ordered BeZn0.75Cd0.25Se2 (P1)
functional: r2SCAN
conduction-band effective mass: 0.20 m_0

Ag2PbSe2O8 (R-3m)
functional: r2SCAN
conduction-band effective mass: 0.50 m_0

Pb3ZnSSe3 (Amm2)
functional: MS1
conduction-band effective mass: 0.25 m_0

MgCd3Se3S (R3m)
functional: r2SCAN
conduction-band effective mass: 0.15 m_0

AlB3As2P2 (Fmm2)
functional: r2SCAN
conduction-band effective mass: 0.33 m_0

HfSi3C4 (P-4m2)
functional: TASK
conduction-band effective mass: 0.34 m_0

ordered K0.5Li0.5CuBr2 (I222)
functional: PBEsol
conduction-band effective mass: 0.54 m_0

ordered GeS0.4Se0.4Te0.2 (R3m)
functional: PBEsol
remark: doubtful: it relaxed to a cell whose proportions differ from the given one's by over 8%
conduction-band effective mass: 0.13 m_0

Be2ZnCdSe4 (I-4)
functional: PBEsol
conduction-band effective mass: 0.17 m_0

BAl3P3As (P3m1)
functional: r2SCAN
conduction-band effective mass: 0.20 m_0

Rb2LaBiS4 (P2/m)
functional: HSE06
conduction-band effective mass: 0.40 m_0

ordered NaHgTe0.5Se0.5 (C2/m)
functional: r2SCAN
conduction-band effective mass: 0.32 m_0

RbPbIrH6 (P3m1)
functional: PBEsol
conduction-band effective mass: 0.76 m_0

LiYI4 (C2/m)
functional: r²SCAN+D3(BJ)
remark: doubtful
conduction-band effective mass: 0.88 m_0

TiSiC2 (R3m)
functional: LDA
conduction-band effective mass: 0.81 m_0

GaAl2P2N (Imm2)
functional: MVS
conduction-band effective mass: 0.32 m_0

NaSr2LaS4 (P2/m)
functional: PBEsol+D3
conduction-band effective mass: 0.44 m_0

Be6S5O (P31m)
functional: r2SCAN
conduction-band effective mass: 0.50 m_0

SrZnGeS4 (I-4)
functional: HSE06
conduction-band effective mass: 0.53 m_0

ordered Cd0.5Mg0.5S0.25Te0.75 (P3m1)
functional: r²SCAN+SOC
conduction-band effective mass: 0.17 m_0

Ag4IClBr2 (I-4)
functional: HSE06
conduction-band effective mass: 0.27 m_0

Na2LaBiTe2S2 (P2/m)
functional: OFR2
remark: doubtful
conduction-band effective mass: 0.25 m_0

ordered CdS0.75Te0.25 (P-4m2)
functional: PBEsol+D3
conduction-band effective mass: 0.10 m_0

Zn2SnGePAs3 (P1)
functional: r²SCAN+D3(BJ)
conduction-band effective mass: 0.06 m_0